Simulation summary

Within DFT-PBEsol, MgBeSnPbAs4 (space group P1) is found to have an E_f of -0.11 eV atom⁻¹.

Within PET-OMat-S (machine-learned potential), Na4MgSi2Se6 (space group C2) (-3% uniaxial strain along [100]) is found to have a total energy per atom referenced to zero strain of 3.661 meV/atom and a uniaxial tensile stress (negative in compression) of -1.606 GPa.

Within DFT-r2SCAN, PbMoF6 (space group R-3) (remark: doubtful: two programs disagree under PBEsol) is found to have a V/N of 16.6 Å^3/atom.

Within DFT-HSE06, Ti3Si (space group Pmmn) is found to have a theoretical band gap E_g of 0.00 eV.

PtAuNiGa (space group P4/nmm) was studied in DFT (LDA), where its DOS near E_F (about ±0.2 eV) equals 0.442 states/eV per atom.

Within DFT-r2SCAN, RhNi3Ag4 (space group R3m) is found to have a DOS near E_F (about ±0.2 eV) of 0.769 states/eV per atom, a spin polarization ratio near the Fermi energy of -56.47 % and a largest on-site spin moment of 0.827 μB.

Pt2PdNi4 (space group C2/m) (spins alternating (010) planes) was studied in DFT-PBEsol, where its magnetic moment per atom equals 0.00 μB/atom.

Within BLYP, HfFeCu4 (space group F-43m) is found to have a DOS near E_F (about ±0.2 eV) of 1.290 states/eV per atom, a spin polarization ratio near the Fermi energy of -60.46 % and a largest on-site spin moment of 2.075 μB.

Within WC, HfRuRhIn (space group P-43m) (remark: doubtful: it includes the strain energy of another functional's geometry) is found to have an E_f of -0.66 eV atom⁻¹.

Fe9Co2Pt (space group P4/mmm) was studied in EAM (force field), where its G_VRH equals 81.83 GPa, its E_Hill equals 215.8 GPa, its single-crystal elastic constant C11 equals 347.0 GPa, its single-crystal elastic constant C12 equals 86.28 GPa, its single-crystal elastic constant C13 equals 169.0 GPa and its single-crystal elastic constant C33 equals 242.8 GPa.

AgCuBi2O2S2 (space group P-4m2) was studied in PBEsol+D3(BJ), where its directionally averaged hole effective mass (harmonic mean) equals 0.521 m_0.

Within PET-OMat-S+D3(BJ) (machine-learned potential), PbH3Br (space group Cmc21) is found to have a V/N of 18.8 Å^3/atom.

Within DFT-PBEsol, Sr2Y2O5 (space group P4/mmm) is found to have a lowest zone-centre optic mode frequency (negative when imaginary) of -111.8 cm-1, a mean electronic dielectric constant ε_∞ of 4.149, a zero-frequency electronic refractive index (directional average) of 2.037 and a birefringence n_∥ − n_⊥ relative to the optic axis of 0.009.

Within DFT-PBEsol, AgCu2PSe4 (space group P-42m) is found to have a lowest zone-centre optic mode frequency (negative when imaginary) of 23.27 cm-1.

Within DFT-HSE06, BeHg3Te4 (space group I-42m) is found to have a theoretical direct gap E_g,dir of 0.820 eV.

PbSnMg2Se4 (space group R3m) was studied in DFT-r2SCAN, where its electron effective mass equals 0.33 m_0.

C16H22O8 (space group P-1) (at 2 GPa) was studied in HSE06+D3(BJ) (remark: doubtful: the cell isn't fully relaxed), where its lowest zone-centre optic mode frequency (negative when imaginary) equals 65.20 cm-1.

Na2LiWO3F3 (space group R3) was studied in DFT-r2SCAN, where its theoretical band gap E_g equals 4.88 eV.

Within DFT-r2SCAN, Ag3PS4 (space group Pmn21) is found to have a directionally averaged hole effective mass (harmonic mean) of 0.972 m_0.

GaSc3N3As (space group P3m1) was studied in SevenNet-l3i5 (machine-learned potential) (remark: doubtful: it relaxed to a cell whose proportions differ from the given one's by over 8%), where its V/N equals 16.3 Å^3/atom.

KZr3O6 (space group Cm) was studied in SCAN, where its DOS near E_F (about ±0.2 eV) equals 0.461 states/eV per atom.

Ti3MoC3N (space group R3m) (-1.5% biaxial strain in the (10-10) plane) was studied in DFT-PBEsol, where its DOS near E_F (about ±0.2 eV) equals 0.364 states/eV per atom, its total energy per atom referenced to zero strain equals 9.015 meV/atom and its average in-plane normal stress (+ tensile, − compressive) equals -10.03 GPa.

Within DFT-r2SCAN, CdMnSe2 (space group Cm) (+1.6% biaxial strain in the (001) plane) is found to have a first-shell Mn bond distance (max.) of 2.592 Å and a strain perpendicular to the (001) plane of -1.326 %.

Within PBE+U, Cs2KNi2F7 (space group I4/mmm) is found to have a magnetic moment per atom of 0.00 μB/atom.